Calculated properties

Ga(Ni) in NiAs-type NiTe (P6₃/mmc, #194) ((0001)-oriented, in-plane biaxial strain of +0.5%, 1 of 16 sites doped) was studied in rev-vdW-DF2 (remark: doubtful: it includes the strain energy of another functional's geometry), where its substitution energy E_sub equals 0.91 eV. Cl substituting for C (next to 5 Ti and 1 Zr) in TiZrCN (P4mm) (1 in 8) was studied in PET-OMat-S (machine-learned potential), where its substitution energy E_sub equals 0.61 eV. Within SevenNet-0 (machine-learned potential), Ge(Bi) (site 2 of 3) in t-PtBi₂ (1 out of 18) is found to have a substitution energy E_sub of -0.09 eV. Cl(Se) (next to 3 Mo) in TaMoSe₄ (P-6m2, #187) (1 out of 16) was studied in DFT-r2SCAN (remark: doubtful: it includes the strain energy of another functional's geometry), where its substitution energy E_sub equals 0.39 eV. Within MACE-MPA-0+D3(BJ) (machine-learned potential), Sb(Ge) (10-fold site) in MgAu₂TiGe₂ (R3m, #160) (1 out of 8) is found to have a substitution energy E_sub of -0.04 eV. Sn substituting for Ga in Li3Ga2 (R-3m) (1 in 14) was studied in PET-OMat-S (machine-learned potential), where its substitution energy E_sub equals -0.02 eV. Ga(In) (next to 1 As and 3 P) in In₆P₅As (C222, #21) (1 out of 12) was studied in PET-OMat-S (machine-learned potential), where its substitution energy E_sub equals -0.22 eV. Zn(Al) in MoAlB (C2/c, #15) (1 out of 10) was studied in DFT-PBEsol, where its substitution energy E_sub equals 0.39 eV.